Computed values

[r2SCAN and r2SCAN+rVV10] AgCuAl2Te4 (space group I-4): maximum polar-mode LO frequency ωLO = 331 cm-1
[r2SCAN and r2SCAN+rVV10] Ba2ScAlSe5 (space group Cmc21): maximum polar-mode LO frequency ωLO = 417 cm-1
[r2SCAN meta-GGA] B2 CaO: maximum polar-mode LO frequency ωLO = 540 cm-1 [measured: CaO (Fm-3m): zone-centre LO phonon = 577 cm⁻¹]
[r2SCAN and r2SCAN+rVV10] TeO2 (space group C2/c): maximum polar-mode LO frequency ωLO = 722 cm-1
[r2SCAN and r2SCAN+rVV10] SrLaAgTeSe2 (space group Cmcm): maximum polar-mode LO frequency ωLO = 192 cm-1
[r2SCAN+rVV10 and HSE06] NaMn(SCN)3·3H2O (space group P-3): maximum polar-mode LO frequency ωLO = 3707 cm-1
[r2SCAN+U and HSE06] MnTi2O5 (space group Cmcm): maximum polar-mode LO frequency ωLO = 844 cm-1
[r2SCAN and r2SCAN+rVV10] PdN2F2 (space group C2/m): maximum polar-mode LO frequency ωLO = 547 cm-1
[r2SCAN meta-GGA] Ca4YO(BO3)3 (space group Cm): maximum polar-mode LO frequency ωLO = 1364 cm-1
[r2SCAN meta-GGA] CaInGaO4 (space group Cmcm): maximum polar-mode LO frequency ωLO = 719 cm-1
[r2SCAN and r2SCAN+rVV10] Ca3AsP (space group P21/c): maximum polar-mode LO frequency ωLO = 331 cm-1
[r2SCAN+rVV10 and HSE06] CsGdZnSe3 (space group Cmcm): maximum polar-mode LO frequency ωLO = 244 cm-1